DFT-LDA predicts that vanadium substituting for manganese in MnI4 in #2 (1 in 6) (remark: doubtful: the moment doesn't fit the electron count, so bands are partly filled on this k-mesh) has a cell spin magnetic moment of 16.25 μ_B and a highest spin magnetic moment among all atomic sites of 3.206 μ_B.
hybrid DFT (HSE06) predicts that Zr_{Cu} in stannite-type CZTS (1 in 10) (remark: doubtful) has a cell spin magnetic moment of 0.250 μ_B and a highest spin magnetic moment among all atomic sites of 0.029 μ_B.
r2SCAN+D3(BJ) predicts that V_{Lu}⁰ in LuPO4 (lutetium phosphate) in #88 (24-atom cell) has a cell spin magnetic moment of 3 μ_B and a highest spin magnetic moment among all atomic sites of 0.360 μ_B.
r2SCAN+rVV10 gives Mn_{Si} (next to 2 Ge and 2 Sn) in ordered Sn0.375Ge0.375Si0.25 in #25 (1 in 8) (remark: doubtful: the moment doesn't fit the electron count, so bands are partly filled on this k-mesh) a cell spin magnetic moment of 3.667 μ_B and a highest spin magnetic moment among all atomic sites of 3.904 μ_B.
rev-vdW-DF2 predicts that Sb substituting for S (6-fold site) in CsAgS3 in C2/c (1 in 24) has a cell spin magnetic moment of 0.999 μ_B and a highest spin magnetic moment among all atomic sites of 0.234 μ_B.
DFT-LDA gives Y_{Ca} in cubic perovskite rubidium calcium hydride (25% Y) (remark: doubtful) a cell spin magnetic moment of 0.097 μ_B and a highest spin magnetic moment among all atomic sites of 0.058 μ_B.
DFT-LDA gives Cu_{i}⁰ in In2Al4P5Sb in #156 (36-atom cell) (remark: doubtful) a cell spin magnetic moment of 0.001 μ_B and a highest spin magnetic moment among all atomic sites of 0.000 μ_B.
DFT (PBEsol) gives C_{i}⁰ in CoPt6Sn in #123 (32-atom cell) (remark: doubtful) a cell spin magnetic moment of 1.938 μ_B.
DFT-LDA predicts that Co_{Al} in chalcopyrite silver aluminum telluride (1 in 8) (remark: doubtful: the moment doesn't fit the electron count, so bands are partly filled on this k-mesh) has a cell spin magnetic moment of 2.469 μ_B and a highest spin magnetic moment among all atomic sites of 1.853 μ_B.
rMS-RPBEl gives Au_{Ti} (site 1 of 2) in La4Ti3O12 in #148 (1 in 6) a cell spin magnetic moment of 1 μ_B and a highest spin magnetic moment among all atomic sites of 0.347 μ_B.
TM gives Hf_{Ta} in TlTaF6 in #225 (1 in 4) (remark: doubtful) a cell spin magnetic moment of 1 μ_B and a highest spin magnetic moment among all atomic sites of 0.166 μ_B.
r2SCAN+D3(BJ)-ATM gives As substituting for S (site 3 of 3) in Y3CuGeS7 in P63 (1 in 14) a cell spin magnetic moment of 1 μ_B and a highest spin magnetic moment among all atomic sites of 0.262 μ_B.